| Formula | Space group | Functional | Result |
|---|---|---|---|
| BeAg2SnO4 | I-4 | DFT-r2SCAN | formation energy -1.33 eV/atom |
| Sc-Cd compound ScCd2 | P6/mmm | PET-MAD-S 1.6 (machine-learned potential) | bulk modulus 66 GPa |
| Sr-Ca-Au-Ga compound SrCaAu2Ga2 | P-3m1 | HISS | density of states within about 0.2 eV of the Fermi level 0.415 states/eV per atom |
| Ti-Au-Zn compound TiAuZn2 | Fm-3m | rSCAN | formation energy -0.23 eV/atom |